DFT results

## amorphous In-Ga oxide (In:Ga = 2:1), In atom (bonded to 5 O and 1 H; to 6 O without the defect; 2.02 Å from the defect) at an O vacancy holding one H (charge +1; as H on metal; the missing O was bonded to 3 In and 1 Ga; nearest metals In at 2.2 Å, In at 2.2 Å, In at 2.2 Å, Ga at 2.3 Å and Ga at 4.0 Å)
LAK on r2SCAN geometries results
remark: such values missed their lab check, which had only other elements; a learned potential made the glass
¹¹⁵In quadrupole coupling C_Q (eQV_zz/h): 140 MHz

## amorphous In-Zn-O with In:Zn = 1:2, In atom (bonded to 5 O; 3.19 Å from the defect) at interstitial H (charge -1; as a hydroxyl; nearest metals Zn at 2.5 Å, Zn at 2.7 Å, In at 2.8 Å, Zn at 2.8 Å and In at 3.1 Å)
LAK on r2SCAN geometries results
remark: such values missed their lab check, which had only other elements; a learned potential made the glass; it may ionize in a larger cell; metals trap two of the electrons, and in HSE06 such forms are almost never as stable as charge +1; includes a lasting rearrangement of the glass
¹¹⁵In quadrupole coupling C_Q (eQV_zz/h): 180 MHz